First-principles data

r²SCAN+rVV10 predicts that the removal of one surface atom as AlCl3(g) on AlN(10-10), with one NH2 on each top Al and one H on each top N, after replacing 4.3 NH2 per nm² by Cl (0.93 nm² surface cell) (remark: not checked against measurements; an upper bound) has a removal energy (at the easiest site found, with any ligands taken from the surface) of 8.26 eV. r²SCAN+rVV10 predicts that the removal of one surface atom as Mo(g) on Mo(100) surface carrying 1.3 adsorbed sulfur atoms per nm², with no termination before adsorption (0.79 nm² surface cell) (remark: not checked against measurements; a rebuilt layer, which a real surface needn't reach; an upper bound; r2SCAN+rVV10's magnetism here may be an artefact) has a removal energy (at the easiest site found, with any ligands taken from the surface) of 6.35 eV. RPBE//r²SCAN+rVV10 gives the removal of one surface atom as AlF3(g) on HF-treated Al$_{2}$O$_{3}$(0001) (alpha phase, bare before treatment, 15.3 molecules adsorbed per nm²) (1.37 nm² surface cell) (remark: not checked against measurements; a rebuilt layer, which a real surface needn't reach; an upper bound) a removal energy (at the easiest site found, with any ligands taken from the surface) of 2.68 eV. HSE06//r²SCAN+rVV10 gives the removal of one surface atom as SiH(g) on initially bare Si(100), with buckled dimers (p(2×2)), after adsorbing 3.4 H per nm² (1.18 nm² cell) (remark: not checked against measurements; an upper bound) a removal energy (at the easiest site found, with any ligands taken from the surface) of 6.79 eV.